Simulation summary

bismuth at the Σ13 (320)[001] symmetric tilt boundary of face-centered cubic Cu (1 solute atom per 0.69 nm²) was studied in DFT (r2SCAN) (remark: not checked against measurements), where its ΔE_seg,FS from substitutional bulk Cu, minimum-energy site on either fracture surface, negative if bound equals -3.29 eV. W at the Cu/TaN coincidence phase boundary, (111) plane of Cu against the Ta-terminated (0001) plane of WC-type TaN (1 solute per 0.66 nm², 4:3 surface unit cell match, twist angle 30°, TaN strain -0.6% and -0.6%) was studied in DFT (r2SCAN) (remark: not checked against measurements; an idealized interface, with no sites tried inside the TaN; the host has moments that may be an artifact; the conductor would break within itself first), where its ΔE_seg (free surface) for a solute moving from a bulk Cu substitutional site onto the Cu fracture surface, negative if bound equals 0.02 eV.